## amorphous InGaZnO4 (cooled at 270 K/ps), Zn atom (bonded to 4 O at 1.90 to 2.31 Å), defect-free, quenched sample 8
HSE06 on r²SCAN geometries results
remark: such values missed their lab check; a learned potential made the glass
quadrupole coupling C_Q of ⁶⁷Zn: -35.2 MHz